DFT results

* Bi8SnGe5O24 (I-4): r2SCANh total magnetic moment per atom 0.00 μ_B/atom
* uranium tantalum oxide (UTaO5) (P2221): DFT-r2SCAN total magnetic moment per atom 0.00 μ_B/atom